1. CsCl-type CoSi (space group Pm-3m), In substituting for Si (In$_\text{Si}$), substituted fraction x = 1/16: DFT-HSE06 density of states within about 0.4 eV of the Fermi level 0.142 states/eV per atom, spin polarisation near the Fermi level 14.89 %, net spin moment of the cell 13.47 μB, largest spin moment on one atom 1.129 μB
2. Ni$_{2}$Si (space group P-62m), In substituting for Si (In$_\text{Si}$) (11-fold site), substituted fraction x = 1/9: BEEF-vdW (remark: doubtful: the average over energy may be far from the value at the Fermi level itself, and can even change the other way) density of states within about 0.4 eV of the Fermi level 0.398 states/eV per atom
3. La$_{4}$B$_{2}$O$_{4}$N (space group Cm): TPSS density of states within about 0.4 eV of the Fermi level 0.335 states/eV per atom
4. Sc3Rh2Pt (space group P4/mmm), Ti substituting for Sc (next to 4 Pt and 4 Rh), 3.7% Ti: DFT-PBEsol density of states within about 0.4 eV of the Fermi level 0.593 states/eV per atom
5. ZrNi$_{2}$Si$_{2}$ (space group I4/mmm), Co substituting for Ni (Co$_\text{Ni}$), substituted fraction x = 1/10: HSE12s density of states within about 0.4 eV of the Fermi level 0.243 states/eV per atom, spin polarisation near the Fermi level -12.62 %, net spin moment of the cell 6.647 μB, largest spin moment on one atom 1.748 μB
6. Ag$_{4}$Cu (space group I4/mmm): DFT-r2SCAN density of states within about 0.4 eV of the Fermi level 0.252 states/eV per atom
7. ScRu2Ga2 (space group P4/mbm), Sn substituting for Ga, 1 in 12: DFT-r2SCAN density of states within about 0.4 eV of the Fermi level 0.403 states/eV per atom
8. SrTiSn3 (space group P63/mmc): MS-B86bl density of states within about 0.4 eV of the Fermi level 0.619 states/eV per atom
9. In3PAs2 (space group P-3m1), neutral In vacancy (next to 6 As), 24-atom cell: DFT-HSE06 density of states within about 0.4 eV of the Fermi level 0.454 states/eV per atom
10. MnCu$_{4}$ZnAl$_{2}$ (space group P4/mmm), neutral Cu vacancy (V$_\text{Cu}$), 32-atom supercell: DFT-r2SCAN density of states within about 0.4 eV of the Fermi level 0.326 states/eV per atom, spin polarisation near the Fermi level -18.45 %, net spin moment of the cell 14.64 μB, largest spin moment on one atom 3.702 μB
11. YSc$_{3}$Ni$_{4}$ (space group R-3m), neutral Y vacancy (V$_\text{Y}$), 32-atom supercell: DFT-r2SCAN density of states within about 0.4 eV of the Fermi level 0.660 states/eV per atom
12. Hf$_{2}$TaS$_{5}$Te (space group P3m1), Nb substituting for Hf (Nb$_\text{Hf}$) (6-fold site), substituted fraction x = 1/8: rVV10 density of states within about 0.4 eV of the Fermi level 0.437 states/eV per atom
13. δ′-Ti2N (space group I41/amd), Al substituting for Ti, 5% Al: DFT (LDA) density of states within about 0.4 eV of the Fermi level 0.497 states/eV per atom
14. MgPtTe (space group F-43m), neutral Mg-on-Pt antisite (Mg$_\text{Pt}$), 24-atom supercell: WC density of states within about 0.4 eV of the Fermi level 0.293 states/eV per atom
15. MoAl$_{4}$ (space group Cm), Ge substituting for Al (Ge$_\text{Al}$) (site 1 of 7), substituted fraction x = 1/24: DFT-HSE06 density of states within about 0.4 eV of the Fermi level 0.197 states/eV per atom
16. WTi2SnS8 (space group C2/m): rev-vdW-DF2 density of states within about 0.4 eV of the Fermi level 0.373 states/eV per atom
17. Ti$_{4}$C$_{3}$Ge MAX phase: AM05 density of states within about 0.4 eV of the Fermi level 0.278 states/eV per atom
18. CsCl-type PdAl, Nb substituting for Al (Nb$_\text{Al}$), substituted fraction x = 1/16: DFT-PBEsol density of states within about 0.4 eV of the Fermi level 0.445 states/eV per atom
19. La$_{3}$YZn$_{3}$Ga (space group R3m): r2SCAN+SOC density of states within about 0.4 eV of the Fermi level 0.868 states/eV per atom
20. HfTiWGe$_{6}$ (space group P2), neutral Hf vacancy (V$_\text{Hf}$), 36-atom supercell: DFT-HSE06 density of states within about 0.4 eV of the Fermi level 0.284 states/eV per atom
21. SiCo$_{3}$Ge$_{2}$ (space group P6/mmm): DFT-PBEsol (remark: doubtful) density of states within about 0.4 eV of the Fermi level 0.617 states/eV per atom
22. La$_{5}$Zn$_{2}$Te (space group I4/mcm), neutral Zn vacancy (V$_\text{Zn}$), 32-atom supercell: DFT-HSE06 density of states within about 0.4 eV of the Fermi level 0.849 states/eV per atom
23. In$_{3}$SbTe$_{2}$ (space group P-3m1): DFT-PBEsol density of states within about 0.4 eV of the Fermi level 0.355 states/eV per atom
24. RhPt$_{3}$ (space group P4/mmm), Pd substituting for Pt (Pd$_\text{Pt}$) (site 1 of 2), biaxial ε$_{∥}$ = +2.4% on (001), doping level 1/24: r2SCAN-L density of states within about 0.4 eV of the Fermi level 1.599 states/eV per atom